First-principles data

Task: estimate the DFT-r2SCAN result for orthorhombic CdLi$_4$N$_2$ (space group Immm).
Answer: V/N 14.2 Å³ per atom

Task: estimate the DFT-HSE06 result for Cu2Al2Se3S (space group C2).
Answer: V/N 21.1 Å³ per atom